Simulation summary

Ti(CH3CH(CH3)O)2* on Al-terminated Al3Ti(110) by rev-vdW-DF2 → shortest bond from adsorbate Ti to surface Ti 2.61 angstrom, minimum bond length from adsorbed-species titanium to surface aluminum 2.83 angstrom, minimum bond length from adsorbed-species oxygen to surface aluminum 1.93 angstrom, r(C–C) within the adsorbate 1.52 angstrom, d_Ti–O of the adsorbed species 1.97 angstrom, d_C–O of the adsorbed species 1.45 angstrom
Ti(N(CH3)2)Cp adsorbed on Al-terminated γ-TiAl(110) by rev-vdW-DF2 → shortest bond from adsorbate Ti to surface Ti 2.82 angstrom, minimum bond length from adsorbed-species titanium to surface aluminum 2.84 angstrom, minimum bond length from adsorbed-species nitrogen to surface aluminum 1.97 angstrom, d_Ti–N of the adsorbed species 2.19 angstrom, d_C–N of the adsorbed species 1.47 angstrom, longest Ti-C bond length in the adsorbate 2.43 angstrom